First-principles data

formula	space group	method	shear modulus (Hill average) [GPa]	Young's modulus (Hill average) [GPa]	elastic constant C11 [GPa]	elastic constant C12 [GPa]	elastic constant C13 [GPa]	elastic constant C33 [GPa]
RbKCsRhH6	P3m1	PET-OMAD-S (machine-learned potential)	8.00	19.35	22.48	8.64	2.08	29.27
rhombohedral Nb₂GaP	R3̄m, rhombohedral	PET-MAD-S 1.6 (machine-learned potential)	46.98	125.8	213.1	85.59	108.2	152.5